(21-30) NiAs-type IrSb surface by r2SCAN -> workfunction 4.93 eV
triclinic Nd<sub>4</sub>NiMn<sub>3</sub>O<sub>12</sub> (P-1, triclinic) by r2SCAN+U -> volume per atom 11.7 A^3/atom
(111) tetragonal Nb<sub>2</sub>WSi<sub>2</sub> surface (P4/mbm, tetragonal) by r2SCAN -> surface energy per unit area 2.23 J/m^2
(001) tetragonal PrCr<sub>2</sub>Si<sub>2</sub>C surface (P4/mmm, tetragonal) by r2SCAN -> surface energy per unit area 1.56 J/m^2
cubic BaF<sub>2</sub> (Fm-3m, cubic) by r2SCAN -> κ<sub>L</sub> along a at 300 K (BTE, r2SCAN) 7.97 W/mK, BTE-calculated b-direction phonon thermal conductivity κ<sub>ph</sub> at 300 K in r2SCAN 7.97 W/mK, phonon thermal conductivity along the c axis at 300 K from r2SCAN Boltzmann transport calculations 7.97 W/mK, mean free path above which phonons carry half of the heat at 300 K (Boltzmann transport, r²SCAN) 49.4 nm, κ<sub>L</sub> (avg., isotopically pure, 300 K, r2SCAN-BTE) 7.99 W/mK, four-phonon scattering rate of heat-carrying phonons normalized to their total rate at 300 K (Boltzmann equation, r2SCAN functional) 8.6 % [experiment: thermal conductivity 0.12 W/(cm K), or 12 W/(m K) (fluorite, single crystal, 273 K), thermal conductivity 11 W/(m K) (single crystal, 300 K)]
cubic CuIn<sub>5</sub>S<sub>8</sub> (F-43m, cubic) by HSE06 with spin-orbit coupling -> difference between the direct and fundamental band gaps (HSE06+SOC) 0.09 eV, SOC-induced band gap narrowing (HSE06) 0.01 eV
monoclinic CaAl<sub>2</sub>O<sub>4</sub> (P2<sub>1</sub>, monoclinic) by HSEsol -> net spin moment 0.00 Bohr magnetons per atom
trigonal BaZnO<sub>2</sub> (P3<sub>1</sub>21, trigonal) by HSEsol -> ΔH<sub>f</sub> -2.19 eV atom⁻¹
tetragonal ordered MgTe<sub>0.8</sub>S<sub>0.2</sub> (I-4m2, tetragonal) by DD-RSH-CAM with spin-orbit coupling -> theoretical DD-RSH-CAM direct–fundamental gap difference E<sub>g</sub>,dir − E<sub>g</sub> 0.00 eV
monoclinic CuZnAlTe<sub>3</sub> (Cm, monoclinic) by Boltzmann equation in r2SCAN+rVV10 -> proportion of κ<sub>L</sub> due to wave-like phonon tunnelling at 300 K (Boltzmann equation, r2SCAN) 0.44 %, ratio of largest to smallest principal lattice thermal conductivity at 300 K from the phonon Boltzmann equation at the r²SCAN level 1.20, lowest principal lattice thermal conductivity at 300 K from the phonon Boltzmann equation with r2SCAN force constants 10.29 W/mK, mean relative phonon linewidth at 300 K (BTE, r2SCAN) 1.11 %, mean phonon thermal conductivity κ<sub>ph</sub> at 300 K calculated using r2SCAN with van der Waals corrections 11.14 W/mK
(001) tetragonal Sr<sub>4</sub>Bi<sub>2</sub>O surface (I4mm, tetragonal) by r2SCAN+rVV10 -> surface energy per unit area 0.49 J/m^2
tetragonal Ba<sub>2</sub>S<sub>3</sub> (I4<sub>1</sub>md, tetragonal) by r2SCAN+U+rVV10 -> theoretical bandgap energy 1.80 eV